Computed values

## α-quartz SiO<sub>2</sub>(0001) (9.7 geminal Si–OH per nm²) modified with HF at 0.7 nm⁻², recoil ejection of H2O from the surface, H<sub>2</sub>O launched outward along the normal with 0.7894 eV, all its atoms at one velocity, no covalent anchoring, O sitting 0.68 Å lower than the highest atom, cell area 1.44 nm², 0 K, one run
r2SCAN molecular dynamics results
remark: may be off, as the trajectory didn't conserve energy well
maximum pull-back force F<sub>max</sub>(H<sub>2</sub>O): 0.38 eV/Å
H<sub>2</sub>O rise at max. force: 0.74 Å
off-normal angle of the H<sub>2</sub>O trajectory as it gets clear of the surface: 16 deg
lateral center-of-mass kinetic energy of H<sub>2</sub>O upon detachment from the surface: 0.02 eV
KE_rot + KE_vib of H<sub>2</sub>O as it clears the surface: 0.00 eV
E<sub>k</sub>(slab) when the H<sub>2</sub>O gets clear of the surface: 0.03 eV

## monoclinic hafnium dioxide [#14], Ta<sub>Hf</sub>–N<sub>O</sub> pair, charge +1, spin 1/2, on the O site with 3 Hf at a mean 2.08 Å, about C1 symmetry, nucleus: Hf with 6 O at 2.03 to 2.24 Å and 1 N at 2.22 Å, 2.22 Å from the atom with the most spin
r2SCAN on HSE06 geometries results
remark: hardly checked against measurements for such a metal; this charge is never the stable one; the isotropic part lacks core polarization
isotropic hyperfine coupling constant of ¹⁷⁷Hf: -17.5 MHz
dipolar ¹⁷⁷Hf hyperfine coupling constant T (A∥ = a<sub>iso</sub> + 2T): -0.66 MHz